Simulation summary

At the SevenNet-0 (machine-learned potential) level, TaMo8 (I4/mmm) shows a bulk modulus of 236 GPa. According to DFT (PBEsol), CaPbTeO6 (P312) (in the SrPbTeO6 lattice) has a bulk modulus of 62 GPa. At the DFT (PBEsol) level, Pt5Zn (P4/mmm) shows a bulk modulus of 257 GPa. At the r2SCAN meta-GGA level, MgCd3Se3Te (P3m1) shows a bulk modulus of 48 GPa. At the DFT (PBEsol) level, ScAlO3 (P2_1/m) shows a bulk modulus of 154 GPa. As measured, ScAlO3 (orthorhombic perovskite, Pnma) has a bulk modulus of 232 GPa (298 K). According to DFT (PBEsol), Na3Mg4Y (P4/mmm) has a bulk modulus of 21 GPa. At the r2SCAN meta-GGA level, Sc2PAs (R-3m) shows a bulk modulus of 97 GPa. At the SevenNet-0 (machine-learned potential) level, NaPtTl2F6 (I4/mmm) (remark: doubtful) shows a bulk modulus of 37 GPa. According to MACE-MPA-0 (machine-learned potential), La4SnPTe2 (P2/m) has a bulk modulus of 53 GPa. At the SevenNet-0 (machine-learned potential) level, CoNi2Al3 (P4/mmm) shows a bulk modulus of 172 GPa. At the DFT (PBEsol) level, RuAg3Cu4 (P2/m) shows a bulk modulus of 161 GPa. According to MACE-MPA-0 (machine-learned potential), Sc2GeSe4 (C2/m) has a bulk modulus of 47 GPa. According to r2SCAN meta-GGA, In3AsS3 (P2_1/m) has a bulk modulus of 55 GPa. At the optB88-vdW level, HfInS2 (R-3m) shows a bulk modulus of 39 GPa. At the r2SCAN meta-GGA level, SrCd2YTe4 (P2/m) shows a bulk modulus of 39 GPa. At the PET-OMAD-S (machine-learned potential) level, CsAgBr2 (P4/nmm) shows a bulk modulus of 19 GPa. According to r2SCAN meta-GGA, SrRuS3 (Pnma) (remark: doubtful) has a bulk modulus of 84 GPa. At the SOGGA level, CdS (R3m) shows a bulk modulus of 63 GPa. In experiments on CdS (hexagonal, P63mc), the bulk modulus is 59 GPa (293 K, polycrystal average from single-crystal data). At the DFT (PBEsol) level, LiTiRhSn (F-43m) (on the lattice of LiZrRhSn) shows a bulk modulus of 93 GPa. According to DFT (PBEsol), Ni12SnSi3 (P4/mmm) has a bulk modulus of 225 GPa. At the DFT (PBEsol) level, CrPd (P4/mmm) shows a bulk modulus of 144 GPa. At the PET-OMat-S (machine-learned potential) level, Ti3Ni2Al (P4/mmm) shows a bulk modulus of 128 GPa. According to DFT (PBEsol), Y4Ni2ZnGa (R-3m) has a bulk modulus of 81 GPa. According to r2SCAN meta-GGA, CoRh4 (I4/m) (in the IrRh4 lattice) has a bulk modulus of 192 GPa.